DFT results

Compound; Symmetry; System; Functional; Computed band gap [eV]; expt.
HfO8Si2Zr; Imm2, #44; -; HSE06@PBE; 5.11; -
Cd4S4SeZn; Cm, #8; +2.4% strain along [010], no Poisson relaxation; HSE06@PBE; 1.94; -
cubic AlF3; -; -; HSE06; 9.66; AlF3 (R-3c): band gap 11.0 eV (approximate value)
TlSe-type TlInS2; I4/mcm; +1.5% shear strain between [001] and [100]; HSE06@PBE; 1.42; unstrained TlInS2 (C2/c): band gap 2.2 eV (indirect)
ordered Hg0.5Zn0.5S; P3m1, #156; -; LDA; 0.27; -
SiCO4; Cc; -; PBE0@PBE; 9.61; -
BrGeI; -; nanosheet; HSE06@PBE; 3.06; -
Pb2S6SnTi; Amm2, #38; -; PBEsol; 1.01; -